DFT results

compound; space group; theory; remark; energy of formation [eV/atom]
K2Se3; Pnma; GGA-PBEsol; -; -0.78
TaWS4; P-6m2; LDA; doubtful: it includes the strain energy of another functional's geometry; -1.12
WTiO4; Imm2; GGA-PBEsol; -; -2.35
Pb3S2Se; P-3m1; GGA-PBEsol; -; -0.55
PtNi3Si4; R3; GGA-PBEsol; -; -0.46
Hf3Ge2SiN8; Pm; LDA; doubtful: it includes the strain energy of another functional's geometry; -1.11
BaCaSn2O6; P4/mmm; r²SCAN; -; -2.43
FeOsO4; C2/m; PBE+U; -; -1.53